Computed values

| compound | symmetry | case | theory | remark | mean outward shift of the defect site's first shell of neighbours [Å] | largest shift of a host atom [Å] |
|---|---|---|---|---|---|---|
| Ga6InSb7 | P1 | neutral indium-on-antimony antisite defect (site 7 of 7), supercell of 28 atoms | r²SCAN | - | -0.020 | 0.054 |
| CdS2SeZn2 | P6_3mc | neutral missing selenium atom, supercell of 48 atoms | HSE06 | - | -0.237 | 0.917 |
| CrPd14Te | P4/mmm | neutral missing palladium atom (site 2 of 5), supercell of 32 atoms | r²SCAN | - | -0.029 | 0.060 |
| Ca6ZrSe8 | Fm-3m | neutral Ca vacancy, 30-atom cell | r²SCAN | - | 0.042 | 0.058 |
| Ge2InNaO6 | C2/c | neutral sodium-on-indium antisite defect, supercell of 40 atoms | HSE06 | - | 0.107 | 0.218 |
| Al6GaN3P4 | R3m | neutral missing aluminum atom (site 5 of 6), supercell of 42 atoms | r²SCAN | - | -0.310 | 0.338 |
| Cs2K2CdP2 | R-3m | neutral K-on-Cs antisite, 49-atom cell | HSE06 | - | -0.053 | 0.104 |
| Ni3PtSi4Zr2 | P-4m2 | neutral missing nickel atom (4-fold site), supercell of 40 atoms | r²SCAN | - | -0.124 | 0.125 |
| MnNa2Se4Sn | I-4 | neutral missing sodium atom (site 2 of 2), supercell of 32 atoms | r²SCAN | - | -0.114 | 0.231 |
| Sc3As2Te | I4/mmm | neutral Te-on-As antisite, 30-atom cell | r²SCAN | - | 0.177 | 0.278 |
| TiNi9Si2 | P4/mmm | neutral Ni vacancy (site 2 of 4), 48-atom cell | r²SCAN | - | -0.040 | 0.084 |
| C3O2Zr6 | C2/m | neutral missing carbon atom (site 1 of 2), supercell of 33 atoms | r²SCAN | - | 0.057 | 0.066 |
| CSi5Sn2 | Pm | neutral silicon-on-carbon antisite defect, supercell of 32 atoms | r²SCAN | - | 0.316 | 0.354 |
| AgInPt6 | P4/mmm | neutral missing indium atom, supercell of 32 atoms | r²SCAN | - | -0.071 | 0.085 |
| In2IrRh | P4/mmm | neutral missing rhodium atom, supercell of 32 atoms | r²SCAN | - | -0.027 | 0.059 |
| Ga5Al3P8 | Cm | neutral P vacancy (site 5 of 8), 32-atom cell | r²SCAN | - | -0.115 | 0.417 |
| AuLa2Ni4Sb3 | P-4m2 | neutral missing lanthanum atom, supercell of 30 atoms | r²SCAN | - | -0.007 | 0.160 |
| IrPtGe2 | P21/m | neutral Pt vacancy, 32-atom cell | r²SCAN | - | -0.042 | 0.117 |
| PbS2Sn | C2/m | neutral missing tin atom (site 1 of 3), supercell of 48 atoms | r²SCAN | - | 0.127 | 0.209 |
| Al6CoRh3Ru2 | I4/mmm | neutral missing rhodium atom (14-fold site), supercell of 24 atoms | r²SCAN | - | -0.012 | 0.037 |
| CuF6Pt | P-31c | neutral missing copper atom, supercell of 48 atoms | r²SCAN | - | 0.110 | 0.135 |
| NiPd3S4 | P4_2/m | neutral missing nickel atom, supercell of 32 atoms | r²SCAN | - | 0.030 | 0.048 |
| cubic GaN | - | neutral missing gallium atom, supercell of 32 atoms | PBEsol | - | 0.181 | 0.181 |
| Al2Hf6Ru | P-62m | neutral ruthenium-on-aluminum antisite defect, supercell of 27 atoms | r²SCAN | - | -0.033 | 0.159 |
| W3Mo2S5Se5 | Cm | neutral S vacancy (site 1 of 5), 30-atom cell | r2SCAN+D3(BJ) | - | -0.019 | 0.127 |
| NbVW2 | F-43m | neutral missing vanadium atom, supercell of 32 atoms | r²SCAN | - | -0.051 | 0.092 |
| Mn2ZnC | P63/mmc | neutral Mn vacancy, 32-atom cell | r²SCAN | - | 0.047 | 0.100 |
| InNb6S8 | P3 | neutral sulfur-on-niobium antisite defect (site 1 of 2), supercell of 30 atoms | r²SCAN | - | 0.098 | 0.365 |
| Pt2RuSc3 | P4/mmm | neutral missing platinum atom, supercell of 24 atoms | r²SCAN | - | -0.018 | 0.092 |
| TaMoS3Se | P3m1 | neutral Se-on-S antisite (site 4 of 6), 36-atom cell | r2SCAN+D3(BJ) | - | 0.042 | 0.045 |
| CoMo15 | Pm-3m | neutral missing molybdenum atom (site 4 of 4), supercell of 32 atoms | PBEsol | - | -0.011 | 0.069 |
| FeMn2Si | I4/mmm | neutral missing manganese atom (next to 4 Fe and 4 Mn), supercell of 32 atoms | r²SCAN | doubtful: the cell may not be fully relaxed | -0.115 | 0.120 |